Calculated properties

[DFT-PBEsol] CuAu-I Ga0.5Al0.5As, biaxial ε∥ = +2%, (001) plane: average volume per atom = 23.4 Å^3/atom
[DFT-PBE] VAsBr, sheet: unit-cell edge length a = 3.499 Å, ⟨dNN⟩ = 2.521 Å, vertical distance between the top and bottom atoms = 3.122 Å
[PBE+D3(BJ)] rhombohedral SnMg2SiO6 (R3), uniaxial [0001] strain of +3.6%, laterally clamped: E_strain = 10.46 meV per atom, longitudinal stress in uniaxial tension (+) or compression (−) = 8.872 GPa
[DFT-PBEsol] monoclinic Al2GaLuO6 (C2/m): mass density = 5.725 g/cm³, ⟨dNN⟩ = 1.847 Å, unit-cell edge length a = 10.82 Å, b lattice parameter = 3.291 Å, c = 6.759 Å, angle β between the conventional lattice vectors a and c = 107.9 °
[DFT-PBEsol] tetragonal barium peroxide (BaO2) (I41/amd) (remark: doubtful): ⟨dNN⟩ = 2.379 Å, c = 14.18 Å, minimum distance from Ba to any other atom = 2.379 Å
[PBE+D3(BJ)] WMoS4 (P-6m2), -2.4% uniaxial strain along [11-20]: average volume per atom = 17.1 Å^3/atom
[PET-OMAD-S (machine-learned potential)] germanium telluride (GeTe), sheet: average two-dimensional elastic modulus E2D = 37.15 N/m
[DFT-PBE] rhombohedral ordered In0.6Sc0.4N (R-3m): CBM effective mass = 0.17 m0
[DFT-r2SCAN] trigonal ZnCdSSe (P3m1), -1.6% strain applied along the [0001] axis: average volume per atom = 23.7 Å^3/atom
[DFT-r2SCAN] PbVO3 (P4mm), +2.25% biaxial strain in the (001) plane: ε⊥ (normal to the (001) plane) = -4.937 %
[DFT-PBE] MgZn3Se4 (Cm): bulk modulus B0 = 53 GPa
[PET-OMAD-S (machine-learned potential)] monoclinic In6P5As (Cm): ΔEf = -0.20 eV atom⁻¹